Simulation summary

RuAl in Pm-3m, N migration by the interstitial mechanism; PBEsol on rescaled r2SCAN geometries (remark: not checked against measurements); migration barrier for 3D diffusion without ZPE correction: 1.83 eV; 3D diffusion barrier with r2SCAN zero-point correction: 1.80 eV
cubic Fe in Im3̄m, #229, C hopping between interstitial positions, spin-polarized, FM order; r2SCAN on rescaled RPBE geometries (remark: the same calculation in RPBE missed its lab check on diffusivities; this functional tends to overestimate metals' moments); migration barrier for 3D diffusion without ZPE correction: 1.01 eV; ZPE-corrected 3D migration barrier (ZPE from RPBE): 0.98 eV
CuAl2 in I4/mcm, Ar migration by the interstitial mechanism; r2SCAN (remark: not checked against measurements; the small cell strains the interstitial, raising its energy; the small cell strains the saddle, raising its energy); migration barrier for 3D diffusion without ZPE correction: 1.97 eV; activation barrier for 3D migration including zero-point vibrational energy: 1.96 eV
Rh in Fm-3m, P migration by the interstitial mechanism; RPBE on rescaled r2SCAN geometries (remark: not checked against measurements; the small cell strains the saddle, raising its energy); migration barrier for 3D diffusion without ZPE correction: 2.01 eV; 3D diffusion barrier with r2SCAN zero-point correction: 1.99 eV
cubic NTi in Fm3̄m, #225, Ar hopping between interstitial positions, resting state: Ar_N + kicked-out N; RPBE on rescaled r2SCAN geometries (remark: not checked against measurements; the small cell strains the interstitial, raising its energy; the small cell strains the saddle, raising its energy); migration barrier for 3D diffusion without ZPE correction: 1.61 eV; 3D diffusion barrier with r2SCAN zero-point correction: 1.61 eV
hexagonal NTa in P6̄m2, #187, F hopping between interstitial positions; r2SCAN+rVV10 on rescaled r2SCAN geometries (remark: not checked against measurements; a lower path may have been missed); migration barrier for 3D diffusion without ZPE correction: 4.92 eV; 3D diffusion barrier with r2SCAN zero-point correction: 4.88 eV
Ni in Fm-3m, H migration by the interstitial mechanism, ferromagnetic; RPBE (remark: this method missed its lab check on activation energies); migration barrier for 3D diffusion without ZPE correction: 0.38 eV; activation barrier for 3D migration including zero-point vibrational energy: 0.43 eV
Ag in Fm-3m, H migration by the interstitial mechanism; r2SCAN (remark: this method missed its lab check on activation energies); migration barrier for 3D diffusion without ZPE correction: 0.17 eV; activation barrier for 3D migration including zero-point vibrational energy: 0.23 eV
cubic Nb in Im3̄m, #229, N hopping between interstitial positions; r2SCAN (remark: this method missed its lab check on diffusivities); migration barrier for 3D diffusion without ZPE correction: 1.46 eV; activation barrier for 3D migration including zero-point vibrational energy: 1.43 eV
cubic Mo in Im3̄m, #229, Cl hopping between interstitial positions; r2SCAN+rVV10 on rescaled r2SCAN geometries (remark: not checked against measurements); migration barrier for 3D diffusion without ZPE correction: 0.14 eV; 3D diffusion barrier with r2SCAN zero-point correction: 0.12 eV
cubic Ta in Im3̄m, #229, H hopping between interstitial positions; r2SCAN (remark: this method missed its lab check on activation energies); migration barrier for 3D diffusion without ZPE correction: 0.19 eV; activation barrier for 3D migration including zero-point vibrational energy: 0.15 eV
orthorhombic RhSi in Pnma, #62, H hopping between interstitial positions; r2SCAN+rVV10 on rescaled r2SCAN geometries (remark: not checked against measurements); migration barrier for 3D diffusion without ZPE correction: 0.47 eV; 3D diffusion barrier with r2SCAN zero-point correction: 0.50 eV